manganese(III) sulfide [R$\bar{3}$c] (-0.5% biaxial strain in the (0001) plane) was studied in GGA-PBEsol, where its volume equals 14 Å³ per atom.
Ti$_{3}$W$_{2}$Rh [I4/mmm] (I4/mmm order with 67% unlike pairs) was studied in LDA, where its density of states within about 0.4 eV of the Fermi level equals 0.931 states/eV per atom.
Within HSE, ordered Hf$_{0.5}$Ti$_{0.5}$O$_{2}$ [P$\bar{4}$2$_{1}$m] is found to have a calculated smallest direct gap of 4.082 eV.
Pd$_{5}$S$_{5}$O$_{3}$ [Cm] was studied in r²SCAN, where its mean distance from the Pd site to its first shell of neighbours equals 2.285 Å.
Within MACE-MPA-0 (machine-learned potential), InSnSb [P63mc] is found to have a formation energy of 0.0 eV per atom.
Within GGA-PBEsol, chalcopyrite copper aluminum ditelluride (-2.25% uniaxial strain along [001], other dimensions held) is found to have a mean electron effective mass of 0.17 electron masses.
W$_{3}$Pt [Pm$\bar{3}$n] (-1% biaxial strain in the (001) plane) was studied in PET-OMAD-S (machine-learned potential), where its energy relative to the unstrained cell equals 6.294 meV/atom and its mean in-plane stress, positive in tension equals -6.626 GPa.
Within r²SCAN, Ni$_{2}$Se$_{3}$ [Cmcm] is found to have a mean electron effective mass of 0.49 electron masses.